Relaxed structures from a DFT study of these cases:
- N on Si's site with added H near the interface of SiO2 on Si(001) (model 2)
- N on Si's site near the interface of SiO2 on Si(001) (model 2)

They can include metastable forms and reference structures, such as a clean host or a free molecule. Learned potentials proposed many of the starting structures, and made any amorphous part.

A periodic cell (H6NO84Si166, charge +1), relaxed in r2SCAN:
257
Lattice="12.1738 0 0 0 12.1738 0 0.0833 -0.0539 29.9199" pbc="T T T"
H 12.123 8.161 0.061
Si 9.053 6.917 0.187
Si 7.02 10.72 0.554
Si 4.122 5.23 0.658
O 7.844 7.897 0.675
Si 0.926 0.388 0.849
O 8.608 5.537 0.913
H 3.521 1.205 1.138
Si 10.065 2.983 1.115
O 3.898 6.781 1.067
Si 11.152 7.727 1.081
Si 4.906 1.734 1.225
Si 0.03 4.069 1.22
O 2.042 11.403 1.168
Si 10.9 11.62 1.278
Si 7.314 8.811 1.948
O 2.984 9.072 1.901
Si 6.143 0.027 2.228
Si 8.731 4.571 2.232
Si 1.127 2.311 2.324
Si 4.734 3.735 2.371
Si 3.546 7.622 2.421
Si 9.917 1.123 2.508
Si 12.049 6.043 2.458
Si 10.986 9.622 2.469
Si 2.511 10.535 2.472
Si 6.734 4.243 3.542
Si 5.588 7.971 3.523
Si 9.029 9.155 3.633
Si 4.358 11.461 3.641
Si 7.924 0.63 3.659
Si 2.959 2.974 3.693
Si 1.792 6.644 3.702
Si 10.271 5.436 3.823
Si 0.626 10.19 3.838
Si 11.642 1.783 3.902
Si 6.124 6.093 4.909
Si 3.669 1.126 4.997
Si 7.298 2.449 5.009
Si 4.951 9.675 5.047
Si 8.491 10.957 5.038
Si 2.383 4.808 5.058
Si 9.637 7.32 5.058
Si 10.961 3.632 5.169
Si 1.22 8.395 5.172
Si 0.041 12.069 5.152
Si 4.281 5.445 6.316
Si 1.886 0.517 6.447
Si 5.478 1.787 6.373
Si 9.104 3.01 6.442
Si 7.853 6.667 6.418
Si 11.504 7.848 6.445
Si 3.098 9.056 6.414
Si 6.725 10.305 6.445
Si 10.33 11.495 6.433
Si 0.61 4.238 6.497
Si 4.866 3.626 7.727
Si 9.725 1.164 7.773
Si 1.235 2.363 7.786
Si 8.494 4.848 7.787
Si 12.14 6.052 7.836
Si 3.67 7.235 7.756
Si 7.313 8.472 7.823
Si 10.94 9.676 7.812
Si 2.472 10.865 7.807
Si 6.086 12.134 7.762
Si 7.912 0.539 9.121
Si 11.571 1.735 9.133
Si 3.051 3.007 9.13
Si 6.669 4.225 9.132
Si 1.828 6.677 9.142
Si 5.452 7.886 9.137
Si 10.319 5.428 9.18
Si 9.165 9.023 9.205
Si 0.62 10.252 9.162
Si 4.283 11.512 9.153
Si 3.65 1.169 10.499
Si 7.262 2.362 10.465
Si 10.913 3.558 10.473
Si 2.425 4.841 10.482
Si 6.083 6.082 10.481
Si 4.851 9.694 10.537
Si 8.536 10.893 10.482
Si 12.17 12.078 10.513
Si 9.828 7.222 10.635
Si 1.22 8.452 10.585
Si 9.081 2.917 11.815
Si 0.58 4.184 11.792
Si 4.253 5.474 11.834
Si 6.701 10.346 11.823
Si 1.86 0.469 11.862
Si 5.455 1.76 11.879
Si 7.891 6.711 11.855
Si 3.03 9.096 11.937
Si 10.364 11.408 11.877
Si 11.701 7.754 12.106
Si 1.154 2.35 13.095
Si 8.373 4.777 13.069
Si 9.668 1.057 13.167
Si 4.874 3.679 13.206
Si 7.398 8.617 13.206
Si 6.028 12.101 13.247
Si 3.713 7.271 13.25
Si 11.018 9.65 13.371
Si 2.415 10.891 13.367
Si 12.177 5.74 13.466
Si 3.079 2.745 14.301
Si 11.504 1.744 14.417
Si 10.088 5.378 14.458
Si 5.572 8.02 14.483
Si 7.854 0.482 14.583
Si 6.678 4.268 14.596
Si 9.145 9.161 14.723
Si 4.267 11.476 14.707
N 1.156 5.396 14.84
Si 0.603 10.333 14.805
Si 2.393 6.63 15.1
Si 10.768 3.538 15.698
Si 7.346 2.386 15.839
Si 6.326 6.279 15.826
Si 9.367 7.115 15.888
Si 12.09 0.131 15.991
Si 3.631 1.241 15.962
Si 4.886 9.616 16.112
Si 1.198 8.459 16.158
Si 8.494 10.989 16.162
Si 0.523 4.624 16.329
O 7.836 6.685 16.482
Si 4.089 6.259 16.852
Si 5.508 2.007 17.191
Si 9.262 2.573 17.183
Si 11.463 7.273 17.172
Si 10.071 0.302 17.251
Si 1.707 0.974 17.262
O 12.205 5.827 17.331
Si 3.237 8.419 17.42
Si 6.746 10.04 17.546
O 5.252 3.475 17.842
Si 1.428 3.202 18.054
H 2.088 0.01 18.32
O 5.818 0.972 18.4
Si 4.175 4.533 18.434
O 8.999 3.401 18.586
O 2.809 3.72 18.744
O 11.171 7.657 18.719
O 10.28 10.115 18.835
O 3.149 8.706 19.023
Si 5.993 11.663 19.032
O 0.289 3.35 19.223
Si 10.608 11.627 19.342
Si 7.183 8.531 19.444
O 6.282 7.165 19.491
Si 10.286 8.685 19.576
O 8.762 8.158 19.672
O 4.577 11.227 19.68
O 4.769 5.057 19.839
O 12.152 11.768 19.844
Si 8.922 3.188 20.196
O 7.089 11.704 20.222
O 8.019 1.898 20.51
Si 5.362 6.362 20.581
Si 2.987 8.371 20.603
H 6.738 9.306 20.619
O 9.679 12.005 20.618
O 10.401 2.879 20.746
O 2.439 0.012 20.78
Si 11.998 3.063 20.757
O 1.465 7.916 20.91
O 11.083 8.949 20.947
Si 8.202 0.378 21.017
O 8.273 4.448 20.972
O 4.102 7.279 21.044
Si 3.719 11.235 21.047
Si 0.863 0.163 21.094
O 0.535 1.723 21.289
O 3.235 9.74 21.41
Si 0.077 8.139 21.728
O 0.165 4.227 21.805
O 6.253 5.865 21.841
O 11.582 6.703 21.961
Si 7.334 4.731 22.278
O 4.637 11.727 22.268
O 0.569 11.527 22.439
H 8.026 0.249 22.464
O 6.624 3.343 22.735
Si 11.98 5.415 22.829
O 0.339 8.976 23.082
O 8.213 5.226 23.552
Si 0.075 10.499 23.567
O 1.114 5.781 23.683
Si 4.622 0.026 23.81
O 4.943 1.597 23.773
O 10.68 10.806 23.802
O 10.798 5.148 23.876
Si 6.109 2.639 24.106
O 3.163 11.935 24.445
Si 9.406 4.769 24.564
O 9.484 3.161 24.733
O 5.722 11.436 24.694
O 8.2 10.625 24.797
O 7.288 1.833 24.883
O 5.549 6.376 24.931
O 6.289 8.895 24.944
O 0.925 10.701 24.936
O 5.493 3.783 25.047
O 3.195 5.208 24.998
Si 9.71 11.107 25.058
Si 1.607 5.389 25.159
O 9.632 0.542 25.288
Si 6.723 10.388 25.379
Si 8.794 1.913 25.482
Si 4.706 5.107 25.481
Si 2.391 11.047 25.541
O 0.925 3.965 25.583
Si 6.017 7.608 25.863
O 3.251 9.723 25.901
O 9.218 5.484 26.015
O 1.236 6.602 26.176
O 10.312 10.186 26.239
O 2.91 2.51 26.454
Si 1.368 2.907 26.736
O 7.361 7.237 26.683
O 0.45 1.549 26.835
O 4.836 7.918 26.922
O 6.674 10.501 27.013
O 2.207 11.812 26.954
O 8.752 2.245 27.06
H 3.593 2.526 27.132
O 4.713 5.149 27.101
Si 8.271 6.018 27.225
Si 3.702 8.995 27.287
O 12.008 8.486 27.496
Si 1.075 7.406 27.576
Si 11.137 9.868 27.578
Si 0.909 0.237 27.704
O 7.297 4.802 27.702
O 2.412 8.263 27.928
O 12.037 11.19 27.865
O 5.443 2.893 28.065
O 1.178 3.678 28.129
Si 5.767 4.491 28.119
O 5.508 0.274 28.278
O 4.394 10.045 28.327
Si 5.818 10.843 28.375
O 9.276 0.139 28.509
O 9.125 6.573 28.497
Si 8.869 1.708 28.561
O 0.904 6.253 28.723
O 10.014 9.777 28.772
Si 5.863 1.661 29.045
O 1.25 0.752 29.207
O 7.452 1.802 29.331
Si 1.315 4.768 29.289
O 9.88 2.621 29.429
O 5.496 5.095 29.59
Si 9.388 11.076 29.591
O 2.879 4.719 29.766

A periodic cell (H6NO84Si166, net moment 1 μB), relaxed in r2SCAN:
257
Lattice="12.1738 0 0 0 12.1738 0 0.0833 -0.0539 29.9199" pbc="T T T"
H 12.113 8.168 0.062
Si 9.053 6.927 0.197
Si 7.026 10.733 0.554
Si 4.112 5.236 0.661
O 7.843 7.915 0.663
Si 0.927 0.399 0.838
O 8.593 5.554 0.926
H 3.52 1.216 1.125
Si 10.057 2.994 1.102
O 3.878 6.787 1.06
Si 11.15 7.736 1.09
Si 4.905 1.744 1.224
Si 0.022 4.079 1.22
O 2.039 11.41 1.152
Si 10.902 11.63 1.273
Si 7.313 8.82 1.946
O 2.983 9.082 1.891
Si 6.141 0.038 2.225
Si 8.726 4.575 2.236
Si 1.126 2.321 2.317
Si 4.734 3.745 2.371
Si 3.54 7.631 2.418
Si 9.913 1.135 2.498
Si 12.046 6.05 2.465
Si 10.984 9.634 2.471
Si 2.508 10.546 2.462
Si 6.732 4.249 3.547
Si 5.584 7.978 3.517
Si 9.026 9.165 3.632
Si 4.349 11.475 3.63
Si 7.922 0.641 3.654
Si 2.956 2.988 3.69
Si 1.791 6.655 3.704
Si 10.266 5.439 3.826
Si 0.629 10.201 3.835
Si 11.639 1.794 3.894
Si 6.123 6.103 4.91
Si 3.671 1.143 4.99
Si 7.297 2.454 5.012
Si 4.94 9.689 5.032
Si 8.487 10.969 5.035
Si 2.384 4.819 5.06
Si 9.631 7.325 5.056
Si 0.043 12.082 5.144
Si 10.959 3.638 5.173
Si 1.218 8.406 5.173
Si 4.283 5.455 6.322
Si 1.889 0.537 6.436
Si 5.475 1.798 6.377
Si 9.1 3.015 6.447
Si 7.85 6.676 6.422
Si 11.497 7.858 6.439
Si 3.099 9.065 6.414
Si 6.706 10.325 6.43
Si 10.332 11.514 6.423
Si 0.61 4.247 6.498
Si 4.869 3.635 7.736
Si 9.732 1.172 7.779
Si 1.241 2.375 7.787
Si 8.488 4.851 7.793
Si 12.137 6.064 7.833
Si 3.674 7.245 7.763
Si 7.282 8.495 7.803
Si 10.934 9.691 7.794
Si 2.478 10.887 7.79
Si 6.082 12.144 7.765
Si 7.912 0.556 9.123
Si 11.579 1.755 9.14
Si 3.056 3.011 9.137
Si 1.828 6.684 9.14
Si 0.618 10.288 9.126
Si 6.669 4.229 9.153
Si 10.317 5.435 9.176
Si 5.455 7.884 9.161
Si 9.123 9.074 9.161
Si 4.28 11.516 9.157
Si 3.66 1.167 10.501
Si 7.274 2.362 10.478
Si 10.947 3.582 10.491
Si 2.433 4.85 10.485
Si 6.08 6.076 10.519
Si 9.752 7.273 10.547
Si 1.224 8.498 10.536
Si 8.516 10.914 10.496
Si 12.182 12.089 10.509
Si 4.846 9.696 10.551
Si 9.106 2.939 11.817
Si 0.602 4.234 11.831
Si 1.852 0.509 11.863
Si 5.466 1.764 11.884
Si 4.247 5.459 11.869
Si 7.906 6.705 11.879
Si 11.588 7.887 11.927
Si 3.014 9.105 11.948
Si 6.693 10.341 11.857
Si 10.35 11.464 11.872
Si 1.243 2.383 13.114
Si 8.482 4.793 13.109
Si 9.703 1.108 13.194
Si 4.872 3.624 13.203
Si 7.345 8.581 13.24
Si 12.175 6.027 13.257
Si 3.626 7.246 13.28
Si 10.956 9.689 13.339
Si 6.027 12.102 13.273
Si 2.413 10.911 13.367
Si 11.588 1.784 14.413
Si 3.077 2.873 14.457
Si 6.717 4.225 14.533
Si 10.244 5.417 14.483
Si 5.511 7.944 14.529
Si 7.876 0.503 14.588
Si 1.799 6.652 14.683
Si 9.119 9.134 14.742
Si 4.267 11.452 14.75
Si 0.559 10.352 14.765
Si 11.136 3.643 15.724
Si 6.241 6.149 15.794
Si 7.469 2.432 15.851
N 2.292 5.436 15.912
Si 9.319 7.065 15.912
Si 12.146 0.151 15.98
Si 3.703 1.228 15.963
Si 1.042 8.431 16.076
Si 4.846 9.552 16.127
Si 8.507 10.997 16.157
O 7.77 6.597 16.438
Si 0.922 4.625 16.723
Si 3.753 5.991 16.884
Si 9.469 2.66 17.143
Si 10.124 0.321 17.226
Si 5.601 2.011 17.18
Si 11.4 7.214 17.211
Si 1.794 0.892 17.3
Si 3.126 8.291 17.299
O 12.201 5.808 17.45
Si 6.732 10.03 17.528
O 5.32 3.454 17.886
Si 1.535 3.028 18.343
H 2.125 11.979 18.253
O 5.945 0.97 18.377
O 9.176 3.43 18.588
Si 4.187 4.391 18.569
O 11.136 7.662 18.747
O 3.045 8.567 18.92
O 10.252 10.115 18.894
O 2.962 3.43 19.041
Si 6.024 11.666 19.018
Si 10.615 11.639 19.324
O 6.25 7.163 19.446
Si 7.15 8.535 19.417
O 0.387 3.124 19.503
Si 10.247 8.676 19.61
O 4.571 11.312 19.644
O 8.72 8.157 19.698
O 12.162 11.755 19.835
O 4.832 5.016 19.905
Si 8.954 3.209 20.18
O 7.101 11.692 20.236
O 8.014 1.923 20.413
Si 2.95 8.344 20.522
Si 5.369 6.375 20.577
H 6.671 9.291 20.594
O 9.698 12.064 20.599
O 2.422 0.056 20.806
O 10.367 2.897 20.888
O 8.255 4.465 20.93
O 1.443 7.919 20.929
Si 8.21 0.421 20.975
Si 11.971 2.91 20.993
O 4.08 7.274 21
O 11.032 8.873 21.003
Si 3.705 11.256 21
Si 0.84 0.051 21.142
O 3.227 9.742 21.265
O 0.359 1.521 21.584
Si 12.216 8.042 21.737
O 6.285 5.929 21.846
O 11.621 6.554 21.867
O 0.195 4.054 22.044
Si 7.339 4.755 22.25
O 4.615 11.679 22.258
H 8.044 0.349 22.429
O 0.646 11.213 22.361
O 6.608 3.372 22.705
Si 11.995 5.37 22.884
O 0.228 8.782 23.17
O 8.231 5.215 23.53
Si 0.072 10.344 23.576
O 4.959 1.58 23.731
O 1.118 5.832 23.71
Si 4.619 0.011 23.787
O 10.705 10.791 23.798
O 10.805 5.22 23.946
Si 6.111 2.641 24.068
O 3.161 11.932 24.438
Si 9.404 4.778 24.572
O 9.511 3.169 24.728
O 5.723 11.429 24.678
O 7.304 1.849 24.839
O 8.207 10.627 24.781
O 5.585 6.367 24.941
O 0.949 10.606 24.918
O 5.485 3.768 25.027
O 3.215 5.228 24.983
O 6.3 8.892 24.953
Si 9.72 11.104 25.04
Si 1.63 5.414 25.17
O 9.641 0.542 25.26
Si 6.731 10.392 25.37
Si 8.805 1.916 25.456
Si 4.723 5.103 25.471
Si 2.396 11.023 25.525
O 0.953 3.984 25.582
Si 6.027 7.607 25.875
O 3.286 9.724 25.899
O 9.187 5.478 26.023
O 1.273 6.617 26.201
O 10.311 10.185 26.229
O 2.918 2.509 26.491
Si 1.376 2.923 26.742
O 7.362 7.248 26.715
O 0.458 1.563 26.822
O 4.835 7.906 26.924
O 2.188 11.798 26.928
O 8.747 2.237 27.037
O 6.686 10.516 27.003
O 4.715 5.141 27.09
H 3.609 2.587 27.158
Si 8.265 6.019 27.245
Si 3.717 9 27.293
O 12.016 8.501 27.498
Si 1.087 7.426 27.593
Si 11.135 9.878 27.574
Si 0.908 0.245 27.689
O 7.291 4.803 27.72
O 2.418 8.293 27.942
O 12.023 11.209 27.851
O 5.429 2.899 28.068
O 1.156 3.7 28.126
Si 5.759 4.495 28.125
O 5.512 0.281 28.271
O 4.417 10.047 28.327
Si 5.836 10.853 28.372
O 9.273 0.147 28.503
Si 8.866 1.716 28.547
O 9.133 6.567 28.507
O 0.913 6.273 28.738
O 10.011 9.788 28.764
Si 5.859 1.666 29.045
O 1.255 0.756 29.191
O 7.45 1.819 29.316
Si 1.309 4.78 29.296
O 9.875 2.636 29.41
O 5.484 5.111 29.587
Si 9.39 11.088 29.59
O 2.876 4.715 29.76

A periodic cell (H6NO84Si166, charge -1), relaxed in r2SCAN:
257
Lattice="12.1738 0 0 0 12.1738 0 0.0833 -0.0539 29.9199" pbc="T T T"
H 12.075 8.203 0.07
Si 9.029 6.974 0.228
Si 6.99 10.766 0.557
Si 4.055 5.264 0.674
O 7.81 7.957 0.677
Si 0.896 0.428 0.817
O 8.558 5.598 0.94
H 3.486 1.25 1.122
Si 10.012 3.029 1.097
O 3.794 6.813 1.066
Si 11.121 7.781 1.111
Si 4.872 1.777 1.231
Si 12.147 4.121 1.242
O 2.003 11.443 1.153
Si 10.869 11.664 1.266
O 2.932 9.124 1.895
Si 7.271 8.864 1.957
Si 6.105 0.074 2.228
Si 8.688 4.613 2.245
Si 1.089 2.355 2.305
Si 4.692 3.779 2.376
Si 3.486 7.673 2.424
Si 9.876 1.172 2.488
Si 12.008 6.095 2.483
Si 10.948 9.683 2.483
Si 2.466 10.59 2.471
Si 6.69 4.297 3.547
Si 5.535 8.026 3.512
Si 7.885 0.689 3.649
Si 8.983 9.219 3.638
Si 4.306 11.523 3.628
Si 2.91 3.032 3.688
Si 1.747 6.709 3.723
Si 10.222 5.489 3.836
Si 0.587 10.259 3.847
Si 11.601 1.839 3.885
Si 6.077 6.155 4.903
Si 3.629 1.192 4.988
Si 7.256 2.502 5.006
Si 4.891 9.741 5.028
Si 8.443 11.025 5.037
Si 2.344 4.868 5.06
Si 9.589 7.382 5.061
Si 10.925 3.685 5.168
Si 1.173 8.468 5.185
Si 12.169 12.141 5.155
Si 4.24 5.512 6.317
Si 1.847 0.601 6.436
Si 5.433 1.854 6.372
Si 9.061 3.07 6.436
Si 7.798 6.74 6.414
Si 11.451 7.93 6.45
Si 3.055 9.135 6.419
Si 6.652 10.395 6.422
Si 10.276 11.581 6.433
Si 0.569 4.31 6.496
Si 4.83 3.694 7.727
Si 6.03 0.034 7.773
Si 9.666 1.239 7.791
Si 1.202 2.441 7.783
Si 8.445 4.911 7.769
Si 12.098 6.132 7.829
Si 3.628 7.309 7.752
Si 7.229 8.568 7.781
Si 10.892 9.77 7.806
Si 2.442 10.963 7.799
Si 11.53 1.825 9.121
Si 3.018 3.083 9.132
Si 6.634 4.29 9.133
Si 1.789 6.759 9.138
Si 5.407 7.962 9.137
Si 9.056 9.162 9.141
Si 0.585 10.375 9.136
Si 7.838 0.639 9.15
Si 10.262 5.513 9.151
Si 4.234 11.601 9.182
Si 10.876 3.65 10.449
Si 12.158 0.016 10.514
Si 3.614 1.264 10.533
Si 7.175 2.446 10.517
Si 2.399 4.921 10.473
Si 6.054 6.15 10.465
Si 9.685 7.361 10.506
Si 1.194 8.581 10.534
Si 4.799 9.76 10.546
Si 8.467 10.991 10.501
Si 9.05 2.999 11.794
Si 0.53 4.304 11.765
Si 4.246 5.551 11.821
Si 7.853 6.788 11.841
Si 1.807 0.628 11.906
Si 11.515 7.983 11.866
Si 6.633 10.423 11.855
Si 10.332 11.537 11.852
Si 5.353 1.922 11.982
Si 2.987 9.168 11.966
Si 8.399 4.855 13.05
Si 1.177 2.527 13.142
Si 12.119 6.119 13.135
Si 9.673 1.165 13.169
Si 7.318 8.66 13.22
Si 5.952 0.023 13.262
Si 4.746 3.834 13.338
Si 3.674 7.299 13.262
Si 10.98 9.779 13.321
Si 2.402 11.006 13.367
Si 11.536 1.83 14.431
Si 10.204 5.421 14.359
Si 7.841 0.53 14.527
Si 1.826 6.503 14.517
Si 2.749 3.473 14.627
Si 6.694 4.385 14.584
Si 5.527 8.004 14.554
Si 9.139 9.197 14.669
Si 0.62 10.339 14.786
Si 4.188 11.685 14.782
N 1.834 4.885 15.329
Si 7.379 2.442 15.758
Si 10.852 3.624 15.754
Si 9.504 7.141 15.78
Si 3.554 1.594 15.95
Si 6.463 6.33 15.928
Si 12.156 0.188 15.991
Si 1.266 8.311 15.996
Si 4.838 9.672 16.121
Si 8.474 11.014 16.093
Si 0.5 4.843 16.502
O 8.027 6.736 16.474
Si 4.358 6.146 16.852
Si 11.664 7.031 16.908
Si 5.559 2.11 17.133
Si 10.094 0.26 17.171
Si 9.271 2.552 17.156
Si 3.317 8.212 17.314
Si 1.762 1.047 17.362
Si 6.75 10.07 17.521
O 5.648 3.529 17.932
O 1 4.304 17.955
O 5.805 0.952 18.243
H 2.213 12.093 18.216
Si 4.493 4.529 18.5
O 11.456 7.273 18.539
O 8.915 3.194 18.643
O 10.784 9.856 18.582
Si 1.74 3.058 18.679
O 3.281 3.492 18.851
O 3.03 8.496 18.927
Si 5.964 11.711 18.987
Si 10.692 11.386 19.142
O 9.015 8.028 19.235
Si 10.586 8.409 19.285
Si 7.464 8.552 19.302
O 6.482 7.277 19.563
O 4.515 11.339 19.633
O 12.148 11.79 19.765
O 5.03 5.068 19.938
O 1.147 2.983 20.181
Si 9.134 3.078 20.241
O 6.979 11.902 20.234
O 9.597 11.46 20.349
O 10.727 3.071 20.482
Si 3.042 8.294 20.531
H 7.36 9.381 20.526
Si 5.559 6.432 20.597
O 8.561 1.698 20.831
O 11.192 8.58 20.772
O 2.349 0.043 20.877
Si 8.345 0.108 20.985
O 8.416 4.292 21.049
O 4.266 7.332 21.017
O 1.6 7.748 21.037
Si 3.661 11.258 20.994
Si 12.123 2.789 21.226
O 3.22 9.731 21.245
Si 0.754 12.112 21.15
Si 0.119 7.824 21.68
O 0.104 1.278 21.786
O 11.738 6.308 21.813
O 6.472 5.936 21.86
O 0.574 10.933 22.215
O 4.583 11.694 22.247
Si 7.42 4.686 22.276
H 8.231 11.944 22.402
O 12.212 3.779 22.487
O 6.573 3.357 22.693
Si 11.992 5.277 23.016
O 0.094 8.589 23.124
Si 12.192 10.164 23.502
O 8.248 5.12 23.611
Si 4.595 -0.003 23.78
O 4.961 1.564 23.784
O 1.148 5.792 23.756
O 10.684 10.698 23.777
Si 6.131 2.623 24.067
O 10.799 5.37 24.089
O 3.129 11.904 24.415
Si 9.433 4.768 24.657
O 5.694 11.399 24.667
O 7.375 1.847 24.777
O 9.624 3.159 24.777
O 0.949 10.467 24.805
O 8.193 10.638 24.797
O 5.586 6.365 24.942
O 3.243 5.165 25.015
O 6.31 8.881 24.978
Si 9.723 11.073 25.023
O 5.537 3.746 25.062
O 9.687 0.516 25.235
Si 1.666 5.393 25.215
Si 8.859 1.898 25.437
Si 6.716 10.392 25.377
Si 4.76 5.082 25.481
Si 2.35 10.96 25.462
O 0.971 3.977 25.638
Si 6.018 7.597 25.893
O 3.272 9.693 25.877
O 9.167 5.434 26.112
O 1.318 6.612 26.23
O 10.3 10.159 26.223
O 2.875 2.428 26.647
O 7.338 7.224 26.748
O 0.413 1.555 26.826
Si 1.341 2.908 26.805
O 4.821 7.905 26.936
O 2.091 11.735 26.854
O 8.733 2.208 27.018
O 6.665 10.539 27.009
O 4.744 5.157 27.098
H 3.594 2.697 27.229
Si 8.251 6.017 27.308
Si 3.701 9.003 27.287
O 12 8.497 27.503
Si 1.08 7.434 27.608
Si 11.102 9.866 27.582
Si 0.869 0.224 27.669
O 7.295 4.803 27.821
O 11.97 11.207 27.867
O 2.403 8.312 27.959
O 5.396 2.928 28.1
O 1.064 3.696 28.174
Si 5.749 4.516 28.172
O 5.472 0.302 28.27
O 4.389 10.067 28.309
Si 5.806 10.876 28.371
O 9.253 0.154 28.503
Si 8.842 1.721 28.539
O 9.126 6.612 28.54
O 0.884 6.29 28.755
O 9.97 9.786 28.766
Si 5.828 1.679 29.056
O 1.251 0.738 29.162
O 7.423 1.822 29.302
Si 1.261 4.795 29.322
O 9.837 2.66 29.402
O 5.438 5.156 29.614
Si 9.36 11.096 29.592
O 2.84 4.721 29.749
